Computed values

formula & symmetry & theory & result \\
\hline
AgSn5Sb3P & R3m & r2SCAN+rVV10 & mean atomic volume 26 Å³ per atom \\
cubic sodium tungsten bronze (WNaO₃) & - & r2SCAN+rVV10 & volumetric mass density 7.31 g/cm^3; formation energy ΔEcp relative to the most competing phases 6 meV/atom; atomization energy per atom 5.94 eV per atom; Fermi-level density of states 0.19 per eV per atom \\